Computed values

Within r2SCAN, an O atom (bonded to 1 In, 2 Ga and 1 Zn; 2.71 Å from the defect) at an O vacancy holding one H (charge -1; as H on metal; the missing O was bonded to 2 In and 1 Ga; nearest metals In at 1.9 Å, In at 2.5 Å, Ga at 3.1 Å, Ga at 3.7 Å and Ga at 3.8 Å) in amorphous InGaZnO4 (remark: such values missed their lab check; a learned potential made the glass; it may ionize in a larger cell; metals trap two of the electrons, and in HSE06 such forms are almost never as stable as charge +1) is found to have a quadrupole coupling C_Q of ¹⁷O of 3.35 MHz and a field-gradient asymmetry η of 0.72.
Within LAK on r2SCAN geometries, an O atom (bonded to 2 In and 1 Ga; 3.17 Å from the defect) at interstitial H (charge -1; as H on metal; nearest metals Zn at 1.7 Å, In at 1.9 Å, Zn at 2.3 Å, Zn at 2.9 Å and Ga at 3.1 Å) in amorphous In-Ga-Zn-O (In:Ga:Zn = 1:1:2) (remark: such values missed their lab check; a learned potential made the glass; usually not the lowest form at this charge; includes a lasting rearrangement of the glass) is found to have a quadrupole coupling C_Q of ¹⁷O of 3.72 MHz.